Calculated properties

formula  case  functional  remark  per-molecule reaction energy ΔEr (from the uncoated surface and gaseous reactant, ΔEr < 0 favorable) [eV]  monolayer formation energy per unit area from the uncoated surface and the gas (negative if favourable) [eV/nm²]
adsorbate-free AlN(10-10)  ordered monolayer of the phosphonic acid C11H23O3P (R-PO(OH)2 → RPO3H* + H*, R = undec-10-enyl, H* on a surface anion), 3.24 molecules per nm², 1 per cell  rev-vdW-DF2  not checked against measurements; protons moved, so the layer isn't quite the equation's product  -7.27  -23.5